TaMoS3Te (P3m1, no. 156) ((0001) plane strained biaxially by +2%, remaining dimensions unchanged) was studied in r2SCAN+D3(BJ) (remark: without LO-TO splitting), where its highest Γ-point phonon frequency equals 430 cm-1.

TaVSi (Imma, no. 74) was studied in HSE06, where its calculated E_gap equals 0.0 eV.

SrMgZn2Al2 (P-3m1, no. 164) was studied in GAM (remark: doubtful: it relaxed to a cell whose proportions differ from the given one's by over 8%), where its volume per atom equals 21 Å3/atom.

CaAl2Se3S (Ccc2) was studied in r2SCAN, where its calculated density equals 3.496 g/cm3, its ⟨dNN⟩ equals 2.435 Å, its unit-cell parameter a equals 6.151 Å, its b-axis length equals 10.64 Å, its c equals 10.53 Å and its mean separation ⟨d⟩ between selenium and its 2 closest neighbors equals 2.399 Å.

NbPd2 (Immm) (at 2 GPa) was studied in r2SCAN, where its lowest zone-center optical phonon frequency (negative if imaginary) equals 136.0 cm-1.

Within HSE06, Sr3PbO4 (Amm2, no. 38) is found to have a calculated E_gap of 2.7 eV.

Ir2In2B (Immm, no. 71) was studied in HSE12, where its calculated E_gap equals 0.0 eV.

Within OFR2, anti-CdI2-type Ti2O (P-3m1) (+2% uniaxial strain along [1-100]) is found to have a volume per atom of 12 Å3/atom.

Cd3HgZn2Te6 (Cm, no. 8) (+1% (100) biaxial strain) was studied in r2SCAN, where its lowest zone-center optical phonon frequency (negative if imaginary) equals 24.76 cm-1.

Hf2MnRu (Fm-3m) was studied in r2SCAN, where its lowest zone-center optical phonon frequency (negative if imaginary) equals 160.1 cm-1.

MoGe2C3 (P3m1, no. 156) was studied in PET-OMat-S (machine-learned potential), where its Hill-averaged shear modulus GH equals 91.83 GPa, its VRH-averaged elastic modulus E equals 234.7 GPa, its second-order elastic constant C11 equals 313.7 GPa, its second-order elastic constant C12 equals 100.3 GPa, its second-order elastic constant C13 equals 95.31 GPa and its second-order elastic constant C33 equals 378.3 GPa.

Hg4S3Se (Pmm2) was studied in HSE06, where its volume per atom equals 27 Å3/atom.

Within PET-OMAD-S (machine-learned potential), ZrAuGe (P-6m2) is found to have a volume per atom of 18 Å3/atom.

Within optPBE-vdW, Au5Cu (P-3m1, no. 164) is found to have a volume per atom of 17 Å3/atom.

HfRuAl2 (F-43m, no. 216) was studied in r2SCAN, where its heat of formation equals -0.6 eV per atom.

CuNbF6 (Fm-3m) was studied in PBEsol (remark: doubtful), where its directionally averaged hole effective mass (harmonic mean) equals 2.500 m₀.

Ba2Ca4P2SbAs (I4mm, no. 107) was studied in M06-SX (remark: doubtful: it includes the strain energy of another functional's geometry), where its mixing enthalpy with respect to P4mm BaCa2PSb and P4mm BaCa2PAs equals 2.028 meV/atom.

Within r2SCAN, MgCd3Hg2Se6 (P3m1) is found to have a heat of formation of -0.7 eV per atom.

Within PBEsol, Ba2Sr2Ti2Te7Se (P1) (remark: without LO-TO splitting) is found to have a highest Γ-point phonon frequency of 336 cm-1.

NaCa3Zn2 (P4mm, no. 99) was studied in PBEsol, where its calculated density equals 2.659 g/cm3, its ⟨dNN⟩ equals 3.112 Å, its unit-cell parameter a equals 3.656 Å, its c equals 12.80 Å and its average Na-site bond length (13 nearest neighbors) equals 3.548 Å.

LaNbO4 (I41/a) was studied in SevenNet-0 (machine-learned potential), where its heat of formation equals -3.1 eV per atom.

GaAl2As3 (I-4m2) (on the lattice of GaAl2P3) was studied in DD-PBE0, where its calculated smallest direct gap equals 2.049 eV.

Within PBEsol, InGa3P2As2 (P3m1) (at 4 GPa) (remark: without LO-TO splitting) is found to have a highest Γ-point phonon frequency of 385 cm-1.

TiSi3C4 (P-4m2, no. 115) was studied in r2SCAN, where its static εr equals 14.